Computed values

Compound  Space group  Method  Result
Sr5CaMg  P4/mmm  r2SCAN  DOS at EF 0.73 per eV per atom
FeRh5Pt6  Immm  r2SCAN  mean atoms-in-molecules (AIM) charge on Fe 0.96 e; mean atoms-in-molecules (AIM) charge on Rh 0.15 e; mean atoms-in-molecules (AIM) charge on Pt -0.28 e
Cs2RaNb2O7  C2/m  HSE06  calculated bandgap 3.66 eV
LuAlO3  Imma  HSE06  calculated direct band gap 6.29 eV; calculated energy gap including spin-orbit interaction 6.28 eV
Mg2Pd4SnSb  R-3m  r2SCAN  antimony 5s occupation number per atom 1.6; EF-referenced center of mass of the occupied Sb 5s partial DOS -10.21 eV; antimony 5p occupation number per atom 3.8; EF-referenced center of mass of the occupied Sb 5p partial DOS -4.22 eV
HfZrSeS5  Pm  r2SCAN+rVV10  E_f -1.39 eV per atom
RaH2SiP4O14  P-1  r2SCAN  valence-band separation Ev1 − Ev2 0.05 eV
NpAuGa  P63/mmc  r2SCAN  mean atomic volume 21.8 A^3/atom
La3Rh2Ge7  Cmmm  r2SCAN  lanthanum 5d occupation number per atom 2.2; EF-referenced center of mass of the occupied La 5d partial DOS -2.77 eV; lanthanum 4f occupation number per atom 0.2; EF-referenced center of mass of the occupied La 4f partial DOS -1.58 eV; rhodium 4d occupation number per atom 8.3; EF-referenced center of mass of the occupied Rh 4d partial DOS -2.98 eV
CdAs  Pbca  r2SCAN  electron effective mass mn* (density of states) 0.94 m0; Nc at 300 K 2.3e+19 cm⁻³; spacing of the two lowest CBs 0.47 eV; mh 0.36 m0; valence-band density-of-states effective mass 0.81 m0; valence band effective density of states Nv at 300 K 1.8e+19 cm⁻³
Zr2NbC2  C2/m  r2SCAN  Vzz at the Nb nucleus -19.7 ×10²¹ V/m²; Nb quadrupolar asymmetry parameter ηQ 0.84; modulus of the niobium nuclear quadrupole coupling e²Qq/h 152 MHz; frequency of the uppermost Nb NQR line 23.9 MHz
CrMnRh4Ga2  P4/mmm  r2SCAN  chromium 3d density of states at the Fermi energy per eV per chromium atom 0.77; manganese 3d density of states at the Fermi energy per eV per manganese atom 0.14; rhodium 4d density of states at the Fermi energy per eV per rhodium atom 0.47; gallium 4s density of states at the Fermi energy per eV per gallium atom 0.010; gallium 4p density of states at the Fermi energy per eV per gallium atom 0.090
Co2FeSnO6  R3  r2SCAN+U  mean atomic volume 10.3 A^3/atom
Cu2Zn  Cmmm  r2SCAN  optical absorption per unit volume of a small spherical particle in water between 400 and 700 nm 27 μm²/μm³; optical absorption per unit volume of a small spherical particle in water between 700 and 1350 nm 0.55 μm²/μm³
Ba3BiSb2O9  P-3m1  r2SCAN  DOS at EF 0.19 per eV per atom
BaCoNiAs2  I-4m2  r2SCAN  modulus of the cobalt nuclear quadrupole coupling e²Qq/h 19.6 MHz; frequency of the uppermost Co NQR line 4.20 MHz; Vzz at the Ni nucleus -0.79 ×10²¹ V/m²; Ni quadrupolar asymmetry parameter ηQ 0.04; modulus of the nickel nuclear quadrupole coupling e²Qq/h 3.09 MHz; frequency of the uppermost Ni NQR line 1.54 MHz